DFT results

Compound & System & Theory & Δμ$_z$ per cell (z outward, surface after the step minus surface before, any gaseous product removed) [e Å] \\
\hline
SiO$_2$(101) (α-cristobalite, 4.9 single silanols/nm²) & reaction O-ZnMe* + NH3 → O-Zn(NH2)* + CH4 (co-reactant's ligand exchange; following O-H* + ZnMe2 → O-ZnMe* + CH4; the grafted Zn is bonded to one O of the surface), lateral cell size 1.63 nm² & r²SCAN+rVV10 & -0.04 \\